First-principles data

PbBi2SnO6 in R3, no. 146
functional: HSE06@PBE
calculated bandgap energy: 3.18 eV

Pb3ZrHf2O9 in Cmm2, no. 35
functional: MACE-MPA-0 (machine-learned potential)
atomic volume: 14.8 Å³ per atom